First-principles data

Diffusion of interstitial Sb in c-boron nitride (path: the lowest for long-range travel, charge -1) was studied in DFT-PBEsol (remark: a rival form or path lies close; not checked against measurements), where its migration volume (positive if pressure raises the barrier) equals 5.3 Å³, its slope of the migration barrier with tensile biaxial strain in the (001) plane (minimum over orientations) equals -409 meV/%, its slope of the migration barrier with tensile biaxial strain in the (001) plane (maximum over orientations) equals 26 meV/%, its slope of the migration barrier with tensile strain under uniaxial stress along [110] (minimum over orientations) equals -238 meV/% and its slope of the migration barrier with tensile strain under uniaxial stress along [110] (maximum over orientations) equals 115 meV/%.